Calculations on aluminium sulfide (Al<sub>2</sub>S<sub>3</sub>) (R-3c, No. 167) with r2SCAN yield a ΔH<sub>f</sub> of -1.21 eV/atom. Measurements on Al2S3 (P61) find a formation enthalpy of -724 kJ/mol (single crystal, 298 K).

With G₀W₀@r2SCAN, we obtain for V<sub>3</sub>CaLi<sub>3</sub>O<sub>3</sub>H<sub>9</sub>F<sub>23</sub> (P3, No. 143) (start: r²SCAN) a lowest direct r2SCAN+G0W0 bandgap of 8.50 eV and an offset of the smallest direct gap above the band gap in G0W0 starting from r2SCAN of 0.00 eV.

Calculations on Al<sub>3</sub>Mn<sub>2</sub>Th (P6/mmm, No. 191) with r2SCAN yield a magnetic moment per atom of 1.12 μB/atom.

Calculations on Fe<sub>4</sub>LiN<sub>4</sub> (I4/m, No. 87) with r2SCAN yield a V/N of 11.2 Å^3/atom.

Calculations on TlAgRhMo<sub>2</sub>O<sub>15</sub>P<sub>3</sub> (P2<sub>1</sub>/m, No. 11) with r2SCAN+U yield a V/N of 13.3 Å^3/atom.

Calculations on RhAlO<sub>3</sub> (R3c, No. 161) (spin-unpolarized) with r2SCAN+U yield a V/N of 9.6 Å^3/atom.

With r2SCAN, we obtain for Ru<sub>2</sub>FeB (P6<sub>3</sub>/mmc, No. 194) a shear elastic modulus of 125 GPa and a modulus of elasticity of 323 GPa.

With derived from DFT (r2SCAN), we obtain for germania (GeO<sub>2</sub>) (C2/m, No. 12) a r2SCAN mean-field band gap underlying one-shot GW of 2.91 eV.